Computed values

crystal	space group	method	result
Sr2Pt3Au4	Fmmm	r2SCAN meta-GGA	nearest-neighbour Pt–Pt distance 2.73 Å; nearest-neighbour Au–Au distance 2.75 Å; first-neighbor distance r(Sr–Au) 3.20 Å
intermetallic Ca<sub>2</sub>RhPt<sub>3</sub>Ga<sub>4</sub>	P-4m2, no. 115	r2SCAN meta-GGA	first-neighbor distance r(Pt–Ga) 2.48 Å; first-neighbor distance r(Rh–Ga) 2.48 Å; first-neighbor distance r(Ca–Ga) 3.23 Å
intermetallic Ru<sub>2</sub>FeAl	Fm-3m, no. 225	r2SCAN meta-GGA	first-neighbor distance r(Ru–Al) 2.57 Å; first-neighbor distance r(Ru–Fe) 2.57 Å
gold tin germanide Au<sub>8</sub>Sn<sub>2</sub>Ge	C2/m, no. 12	r2SCAN meta-GGA	first-neighbor distance r(Au–Ge) 2.59 Å; nearest-neighbour Au–Au distance 2.70 Å; first-neighbor distance r(Au–Sn) 2.79 Å
cobalt vanadium oxide CoV<sub>3</sub>O<sub>8</sub>	P1, no. 1	r2SCAN+U	first-neighbor distance r(V–O) 1.61 Å; first-neighbor distance r(Co–O) 1.96 Å
MgTa2Pt9	P4/mmm	r2SCAN meta-GGA	first-neighbor distance r(Ta–Pt) 2.69 Å; nearest-neighbour Pt–Pt distance 2.78 Å; first-neighbor distance r(Mg–Pt) 2.80 Å
yttrium ruthenium rhodium boride YRu<sub>2</sub>RhB<sub>2</sub>	Cmmm, no. 65	r2SCAN meta-GGA	first-neighbor distance r(Ru–B) 2.17 Å; first-neighbor distance r(Rh–B) 2.22 Å; nearest-neighbour Y–Y distance 3.01 Å
La7BCl12	R-3	r2SCAN+rVV10	first-neighbor distance r(La–B) 2.72 Å; first-neighbor distance r(La–Cl) 2.86 Å
copper zinc tungsten oxide CuZn<sub>2</sub>WO<sub>6</sub>	P2<sub>1</sub>/c, no. 14	r2SCAN meta-GGA	first-neighbor distance r(Cu–O) 1.84 Å; first-neighbor distance r(W–O) 1.88 Å; first-neighbor distance r(Zn–O) 1.99 Å
intermetallic Sc<sub>2</sub>NiRhAl<sub>4</sub>	Amm2, no. 38	r2SCAN meta-GGA	first-neighbor distance r(Ni–Al) 2.43 Å; first-neighbor distance r(Rh–Al) 2.50 Å; first-neighbor distance r(Sc–Ni) 2.63 Å; first-neighbor distance r(Sc–Rh) 2.65 Å
intermetallic FeCu<sub>5</sub>	C2/m, no. 12	r2SCAN meta-GGA	nearest-neighbour Cu–Cu distance 2.51 Å; nearest-neighbour Fe–Fe distance 2.51 Å
scandium gallium oxide ScGaO<sub>3</sub>	Pnma, no. 62	r2SCAN meta-GGA	first-neighbor distance r(Ga–O) 1.94 Å; first-neighbor distance r(Sc–O) 2.06 Å
calcium gold antimonide CaAu<sub>2</sub>Sb	Pmmm, no. 47	r2SCAN meta-GGA	nearest-neighbour Au–Au distance 2.69 Å; first-neighbor distance r(Au–Sb) 2.80 Å; first-neighbor distance r(Ca–Au) 3.22 Å
C<sub>18</sub>H<sub>20</sub>N<sub>4</sub>NiO<sub>6</sub>	P-1, no. 2	r2SCAN+rVV10	first-neighbor distance r(H–O) 0.98 Å; first-neighbor distance r(N–H) 1.02 Å; first-neighbor distance r(H–C) 1.08 Å; first-neighbor distance r(C–O) 1.25 Å; first-neighbor distance r(N–C) 1.32 Å; first-neighbor distance r(N–Ni) 2.04 Å
cesium sodium arsenide CsNaAs<sub>3</sub>	Fmmm, no. 69	r2SCAN+rVV10	nearest-neighbour As–As distance 2.38 Å; first-neighbor distance r(Na–As) 3.20 Å; first-neighbor distance r(Cs–As) 3.62 Å
intermetallic ScTiAl<sub>6</sub>	P-6m2, no. 187	r2SCAN meta-GGA	nearest-neighbour Al–Al distance 2.71 Å; first-neighbor distance r(Sc–Al) 2.84 Å; first-neighbor distance r(Ti–Al) 2.84 Å